Br_{Te} (next to 3 Ag and 3 Sb) in rhombohedral Ag4GeSb3Te8 (R-3m, #166) (sublattice concentration 1/16) was studied in DFT (PBEsol), where its substitution energy equals -0.26 eV.